α-cristobalite SiO2(101) with 4.9 single silanols per nm², loss peak (mostly the O-H stretch of weakly hydrogen-bonded OH bonded to Si) in the infrared difference spectrum (after less before, reacting groups only, field normal to the surface, 20 cm-1 line width) of the step O-HfCl3* + H → O-HfCl2* + HCl (earlier: HfCl4 binds at O-H and loses Cl as HCl), 1.6 nm² cell / r2SCAN+rVV10 (remark: not checked against measurements; the product may have lower forms) / decrease in IR intensity per cell (single-line equivalent, matched by peak height): 77 km/mol
antiferrodistortive strontium titanate, Ag-for-Ti substitution, charge 0, spin 1/2, about C1 symmetry, nucleus: O with 1 Ti at 1.96 Å, 1 Ag at 1.99 Å and 3 Sr at 2.62 to 2.82 Å, 1.99 Å from the atom with the most spin / r2SCAN on HSE06 geometries (remark: this charge is never the stable one; some of the distortion may be the host's own) / quadrupolar coupling constant χ of oxygen-17: -7.50 MHz / Voronoi atomic spin population ρ: 0.032 electrons
(Al,W)-codoped HfO2 in the non-polar Pbcn phase, with Al on 12.5% and W on 6.25% of cation sites, zero stress, one Hf26Al4W2O64 special quasirandom structure (SQS) / r2SCAN meta-GGA (remark: not checked against measurements) / computed energy band gap (counting any defect levels): 2.93 eV
4H-silicon carbide, Be-for-Si substitution neighboring a P-for-Si substitution, 4H polytype, charge 0, spin 1/2, on the hexagonal site of Si and the quasi-cubic site of Si, about C1 symmetry, nucleus: Be with 3 C at 1.81 to 1.87 Å, part of the defect, 2.28 Å from the atom with the most spin / HSE06 hybrid DFT / smallest in absolute value of the three ⁹Be principal hyperfine couplings: 0.04 MHz / ⁹Be hyperfine eigenvalue with the intermediate magnitude: 4.48 MHz / ⁹Be hyperfine eigenvalue with the largest magnitude: 4.63 MHz
amorphous InGaZnO4 with 6.9 OH per nm², surface O atom (bonded to Ga, and to Si of the adsorbate; 0.3 Å below the adsorbate-free surface's top heavy atom; one of 2 alike) beside the adsorbed product of the step O-H* + O-SiH(NMe2)2* → (O)2SiH(NMe2)* + HNMe2 (earlier: SiH(NMe2)3 binds at O-H and loses NMe2 as HNMe2), coverage 0.86 per nm² / HSE06 ΔSCF on r2SCAN+rVV10 geometries (remark: its lab check passed, but had no case like this; one small patch, and a learned potential made the glass; the surface is metastable, as it has a lower form; the product may have lower forms) / O 1s binding energy (referenced to the vacuum level of the adsorbate-free surface, calibrated to one measured line): 535.56 eV / ΔEB(O 1s) relative to the substrate line: 1.03 eV
amorphous ternary oxide containing indium and zinc in a mole ratio of 1 to 2, O atom (bonded to 2 In and 3 Zn; 3.95 Å from the defect) at interstitial H (charge +1; as a hydroxyl; nearest metals Zn at 2.4 Å, Zn at 2.5 Å, Zn at 2.5 Å, In at 2.6 Å and Zn at 2.6 Å) / LAK on r2SCAN geometries (remark: such values missed their lab check; a learned potential made the glass) / C_Q(¹⁷O): -1.77 MHz
hydroxylated bixbyite Y2O3(111), with 3.1 bridging OH per nm², surface Y atom (bonded to 5 O, and to O of the adsorbate; 1.5 Å below the adsorbate-free surface's top heavy atom; one of 2 alike) beside reacted acetic acid (split into C2H3O2 (on Y) and H (on O)), coverage 0.52 per nm² / r2SCAN ΔSCF on r2SCAN+rVV10 geometries (remark: its lab check passed, but had no case like this; other products may be lower; less sure for a transition metal in a compound) / ΔEB(Y 3d5/2) relative to the substrate line: 0.57 eV / initial-state contribution to the Y 3d5/2 core-level shift relative to the substrate peak: 0.53 eV / Y 3d5/2 core-level shift from the substrate line (final-state part only): 0.04 eV
bond-breaking step that turns adsorbed SiF3CH3 into adsorbed SiF2CH3 plus fluorine adatom on Co/Si-terminated CoSi2(110) / RPBE//rev-vdW-DF2 (remark: not checked against measurements) / ΔE_rxn (species adsorbed separately): 0.15 eV
gas-phase ligand-exchange reaction BBr3 + AlI3 → BBr2I + AlBrI2 / ωB97M-V//ωB97X-D3(BJ) (remark: not checked against measurements) / enthalpy change at 298 K from the separated reactants to the singlet activated complex of step 2 of 2: -16.6 kJ mol⁻¹
CH3CH2I* → CH3CHI* + H* on Ru(0001) with 1.3 2,3-dimethylbutadiene molecules per nm² preadsorbed, 1.59 nm² cell, dmbd: 2,3-dimethylbutadiene / harmonic transition-state theory on rev-vdW-DF2 (remark: this method missed its lab check on clean surfaces' barriers; any barrier to entering the layer is left out; only an estimate, as no saddle converged; further bonds break past the saddle) / log10 of the unblocked reaction probability per gas-surface encounter at 300 °C (no blocking by the layer): -3.1
clean W(110), reaction WCl5 → WCl4* + Cl* (dissociative adsorption), 1.13 nm² supercell / RPBE//r2SCAN+rVV10 (remark: not checked against measurements) / E_ads before reaction (negative = bound): -3.55 eV / reaction energy relative to the separated reactants: -3.56 eV / reaction energy relative to the separated reactants, product at the best site found: -4.14 eV
gas-phase abstraction Ir(EtCp)(CO)2 + O → Ir(cyclo[C(CHCH3)CHCHCHCH])(CO)2 + OH / ωB97X-D3(BJ) / ΔS‡ for the triplet channel referenced to the isolated reactants (T = 298 K, p = 1 bar): -129.9 J/(mol K) / zero-point correction to the triplet barrier height measured from the separated reactants: -14.0 kJ mol⁻¹